Simulation summary

* CsRbBa2P2 in P-4m2: DFT (r2SCAN) harmonic average of the effective mass of holes over crystal directions 1.095 m_0, polycrystalline shear modulus in the Voigt-Reuss-Hill approximation 6.59 GPa, aggregate Young's modulus Y (VRH) 18.05 GPa, c11 32.40 GPa, c12 23.29 GPa
* SiH8 in #119, at 2 GPa: DFT (LDA) harmonic average of the effective mass of holes over crystal directions 1.038 m_0
* Ca4SbBr5 in #12, +1.5% uniaxial strain along [010]: PBEsol+D3(BJ) harmonic average of the effective mass of holes over crystal directions 0.576 m_0
* fergusonite lutetium orthoniobate in #15: DFT (r2SCAN) harmonic average of the effective mass of holes over crystal directions 1.833 m_0
* Ba2AsTaO6 in #225: v2-sregTM harmonic average of the effective mass of holes over crystal directions 0.337 m_0, median optical excitation energy 6.260 eV
* KCdGeO3F in P-6m2, on the lattice of KSrGeO3F: vdW-DF (remark: doubtful) harmonic average of the effective mass of holes over crystal directions 3.275 m_0
* ordered Mg0.5Zn0.5S in #26, -3.6% uniaxial strain along [010]: PBEsol+D3(BJ) harmonic average of the effective mass of holes over crystal directions 0.589 m_0
* elemental phosphorus in #166: DFT (LDA) harmonic average of the effective mass of holes over crystal directions 1.476 m_0; vs experimental value: P (black phosphorus, Cmce): hole mass 0.222 m_e (single crystal, cyclotron mass, field perpendicular to ac plane, 1.3-3.2 meV, cyclotron resonance)
* C6H4BrNO in #4: rVV10 (remark: doubtful: it relaxed to a cell whose proportions differ from the given one's by over 8%) harmonic average of the effective mass of holes over crystal directions 2.781 m_0
* strontium thioaluminate in #97: DFT (r2SCAN) harmonic average of the effective mass of holes over crystal directions 1.380 m_0, polycrystalline shear modulus in the Voigt-Reuss-Hill approximation 25.52 GPa, aggregate Young's modulus Y (VRH) 63.17 GPa, c11 60.14 GPa, c12 23.83 GPa
* La2FeAlO6 in #12, +3% biaxial strain in the (001) plane: DFT (r2SCAN) (remark: doubtful) harmonic average of the effective mass of holes over crystal directions 1.821 m_0
* titanium(IV) oxide in #194: LDA+U (remark: doubtful) harmonic average of the effective mass of holes over crystal directions 1.456 m_0; vs experimental value: TiO2 (anatase, I41/amd): hole mass 0.8 m_e
* InSbF6 in #148, on the lattice of InAsF6: rSCAN (remark: doubtful) harmonic average of the effective mass of holes over crystal directions 4.256 m_0
* C5H9NO6S in P-1, +1.5% uniaxial strain along [001]: HSE06+D3 (remark: doubtful) harmonic average of the effective mass of holes over crystal directions 8.552 m_0
* 15R-carborundum: DFT (r2SCAN) harmonic average of the effective mass of holes over crystal directions 0.594 m_0; vs experimental value: SiC (phase not stated): hole mass 1 m_e
* scandium oxide fluoride in #59: vdW-DF-cx (remark: doubtful) harmonic average of the effective mass of holes over crystal directions 1.354 m_0